Computed values

| formula | symmetry | system | lab value | theory | remark | result |
|---|---|---|---|---|---|---|
| tetragonal ordered Sr₀.₅Ca₁.₅Zn | P4mm, No. 99 | (110)-oriented surface, 5.3-Å-thick slab | - | DFT-HSE06 | doubtful | mean density of states in a window of roughly ±0.2 eV centred on E_F 0.903 states/eV per atom |
| tetragonal Mg₂SnSiAs₄ | I4̄, No. 82 | Ga incorporated on the Mg sublattice (site 2 of 2), substitution level 1/10 | - | DFT-r2SCAN | - | a-axis length 5.944 Å; c-axis length 11.53 Å; average bond length at the dopant site (4 nearest neighbors) 2.531 Å; volumetric strain based on volume per atom -0.081 % |
| rhombohedral Bi₂Se₃ | - | Na incorporated on the Bi sublattice, substitution level 1/14 | - | DFT-HSE06 | doubtful: it includes the strain energy of another functional's geometry | energy of substitution 0.59 eV |
| TaWCr2 | P4/mmm | neutral Ta vacancy, 32-atom cell, from the pure elements | - | DFT-HSE06 | doubtful: it includes the strain energy of another functional's geometry | formation enthalpy 5.49 eV |
| RbMg4Sb3 | P4/mmm | neutral Mg vacancy, 32-atom cell, from the pure elements | - | SevenNet-0 (machine-learned potential) | - | formation enthalpy 0.87 eV |
| monoclinic Zr₂N₂O | C2/m, No. 12 | (001)-oriented surface, 13.4-Å-thick slab | - | DFT-r2SCAN | - | ⟨d_NN⟩ 2.087 Å; film thickness (nucleus to nucleus) 13.05 Å; shortest interatomic contact 1.914 Å |
| AlIn2Ga5As7Sb | Pm | - | - | DFT-PBEsol | - | energy of mixing ΔE_mix (reference states: In₃Ga₅As₇Sb and Al₃Ga₅As₇Sb, both in space group Pm) 6.723 meV/atom |
| tetragonal Ca₄Al₂N | I4₁/amd, No. 141 | (110)-oriented surface, 6.8-Å-thick slab | - | r2SCAN+D3(BJ)-ATM | - | specific surface energy 1.08 J/m2 |
| LaRhSi2 | P21/m | neutral Si vacancy (6-fold site), 32-atom cell, from the pure elements | - | PET-MAD-S 1.6 (machine-learned potential) | - | formation enthalpy 1.63 eV |
| CsCl-type TiRu | - | Cd incorporated on the Ti sublattice, substitution level 1/16 | - | DFT-HSE06 | doubtful: it includes the strain energy of another functional's geometry | energy of substitution 2.35 eV |
| tetragonal SrTiNiAs₂ | I4̄m2, No. 119 | - | - | DFT-r2SCAN | - | compression modulus 71 GPa |
| tetragonal Sr₂Pd | I4/mcm, No. 140 | - | - | DFT-PBEsol | - | volume per atom 31.9 Å³/atom |
| orthorhombic RuB₂ | Pmmn, No. 59 | Ge incorporated on the Ru sublattice, substitution level 1/8 | - | rev-vdW-DF2 | doubtful: it includes the strain energy of another functional's geometry | energy of substitution 4.69 eV |
| SrAgCrTe3 | P21/m | (001) surface, 9.4 Å film | - | r2SCAN+rVV10 | - | work function 5.30 eV |
| Ba3Ga5 | P63/mmc | Sr substituting for Ba (18-fold site), 1 in 12 | - | DFT-HSE06 | - | mean density of states in a window of roughly ±0.4 eV centred on E_F 0.327 states/eV per atom |
| triclinic As₂OS₂ | P1, No. 1 | - | - | rVV10 | - | calculated bandgap energy 0.92 eV |
| Na2SrO2 | P-3m1 | (11-20) surface, 11.2 Å film | - | HISS+SOC | - | ionization potential (IP) 4.75 eV |
| orthorhombic GaS | Pnnm, No. 58 | (100)-oriented surface, 10.4-Å-thick slab | GaS (P63/mmc): ionisation energy 6.5 eV | DFT (LDA) | - | ionization potential (IP) 5.82 eV |
| SrCa2Au | Pnma | - | - | PET-MAD-S 1.6 (machine-learned potential) | - | Voigt–Reuss–Hill shear modulus 7.26 GPa; polycrystalline Young's modulus (Hill) 19.71 GPa; Poisson's ratio (Voigt–Reuss–Hill average) 0.358; longitudinal wave speed c_L in a polycrystal 2.752 km s⁻¹; transverse elastic wave velocity in the polycrystal 1.296 km s⁻¹; Θ_D (elastic) 132.7 K |
| monoclinic Mn₃Co₂ | C2/c, No. 15 | (001)-oriented surface, 11.7-Å-thick slab | - | DFT (LDA) | doubtful | magnetic moment 0.55 μB per atom |
| rhombohedral Al₈C₃N₄ | R3̄m, No. 166 | Mn incorporated on the Al sublattice (next to 1 C and 3 N), substitution level 1/24 | - | optPBE-vdW | doubtful: it includes the strain energy of another functional's geometry | energy of substitution 2.81 eV |
| orthorhombic YNiAl₃ | Pnma, No. 62 | (010)-oriented surface, 4.0-Å-thick slab | - | DFT (LDA) | - | mean density of states in a window of roughly ±0.2 eV centred on E_F 0.948 states/eV per atom |
| triclinic Ti₄Ir₃ | P1̄, No. 2 | neutral Ti vacancy defect (site 5 of 5), simulation box of 28 atoms | - | DFT-PBEsol | - | mean density of states in a window of roughly ±0.4 eV centred on E_F 0.828 states/eV per atom |
| monoclinic KRb₅Au₂Br₄ | C2/m, No. 12 | - | - | DFT-PBEsol | - | formation enthalpy -1.25 eV/atom |
| orthorhombic Co₈Fe₅RuNi₂ | Fmm2, No. 42 | - | - | SevenNet-l3i5 (machine-learned potential) | - | ω_max(Γ) of the simulation cell 311.0 1/cm; energy of mixing ΔE_mix (reference states: Co₄Fe₃Ni and Co₄Ru₃Ni, both in space group P4̄m2) 11.75 meV/atom |
| monoclinic CsAgPSe₃ | P2₁/c, No. 14 | neutral Se vacancy defect (site 3 of 3), simulation box of 24 atoms | - | DFT-r2SCAN | - | maximum host-atom displacement 0.745 Å |
| tetragonal MgZrN₂ | I4₁/amd, No. 141 | (101)-oriented surface, 12.0-Å-thick slab | - | DFT-HSE06 | - | calculated minimum direct energy gap 2.250 eV |
| hexagonal TaFeGe | P6₃mc, No. 186 | Mo incorporated on the Ta sublattice, substitution level 1/12 | - | DFT-HSE06 | - | mean density of states in a window of roughly ±0.4 eV centred on E_F 0.304 states/eV per atom; spin polarisation near the Fermi level -20.63 %; net μ_spin per cell 23.06 Bohr magnetons; largest local spin magnetic moment μ_spin 2.530 Bohr magnetons |
| K₂NaZnF₆ | - | slab model of the (110) surface, thickness ~9 Å, Cl replacing the outermost F atoms | - | PBEsol+D3(BJ) | - | mean density of states in a window of roughly ±0.2 eV centred on E_F 0.134 states/eV per atom |
| tetragonal MgIn₂Se₄ | I4̄2m, No. 121 | (101)-oriented surface, 10.3-Å-thick slab | - | DFT-HSE06 | - | electron affinity 4.46 eV |
| orthorhombic ordered Si₀.₅Ge₀.₅ | Fmmm, No. 69 | (100)-oriented surface, 13.7 Å thick hydrogen-passivated film | - | DFT-HSE06 | - | ionization potential (IP) 4.72 eV |
| orthorhombic Ga₂S₃ | Cmc2₁, No. 36 | 2D sheet, 2-layer slab | - | r2SCAN+D3(BJ) | - | ionization potential (IP) 6.90 eV |